Computed values

crystal; symmetry; system; functional; remark; result
silicon-rich hydrogenated amorphous silicon nitride (SiN:H) with 13% H (modelled as Si52N56H16); -; one Ar atom, at one cell's lowest site, centred 2.22 Å from the nearest atom of the undisturbed glass, closest contact Ar to H 2.39 Å, at rest; r²SCAN+rVV10; the glass is a bond-switching model; "Bader charge of Ar -0.03 e; largest displacement of an atom of the glass 0.22 Å; strain energy of the glass 0.06 eV"
cubic titanium(IV) carbide; Fm-3m, cubic; Ar_i defect, another low-energy configuration, substitutional Ar on the C sublattice with the ejected C left off-lattice, Ar with 6 Ti and 12 C neighbors and 0.04 Å from the closest C site of the perfect crystal; r2SCAN meta-GGA; -; "Bader charge of Ar -0.25 e; Bader volume of Ar 14.2 Å³"
amorphous CaMgSi2O6; -; one Ar atom, at one cell's lowest site, centred 2.84 Å from the nearest atom of the undisturbed glass, closest contact Ar to O 2.93 Å, at rest; r²SCAN+rVV10; a learned potential made the glass; "Bader charge of Ar -0.02 e; largest displacement of an atom of the glass 0.11 Å; strain energy of the glass 0.02 eV"
tetragonal iridium(IV) oxide; P4_2/mnm, tetragonal; diffusion of interstitial Ar, highest TS for 3D diffusion, Ar coordination: 3 Ir + 6 O, off-lattice host Ir; r2SCAN meta-GGA; -; "Bader charge of Ar 0.14 e; Bader volume of Ar 13.8 Å³"
cubic cobalt metal; Fm-3m, cubic; Ar_i defect, ferromagnetic state, most favorable site, Ar–Co coordination number 4; RPBE; -; "Bader charge of Ar -0.25 e; Bader volume of Ar 12.2 Å³; magnetic moment of Ar 0.06 μB; change in total magnetic moment from the perfect crystal -1.2 μB"